Compound; System; Theory; Remark; Infrared intensity (per cell, summed over both in-plane directions) [km/mol]
α-cristobalite SiO₂(101) with a single-silanol density of 4.9 nm⁻²; band of the Si-O stretch of OH bonded to Hf and Si (one mode per cell) at the reacting site after the step Hf-O-H* + ZrCl4 → Hf-O-ZrCl3* + HCl (earlier: HfCl4 binds at O-H and loses Cl as HCl, then H2O replaces the grafted group's Cl with OH, releasing HCl (three times)), simulation cell of 1.6 nm²; PBEsol; "not checked against measurements; the product may have lower forms; less sure, as it couples to atoms that were held; rough, from few k-points"; 270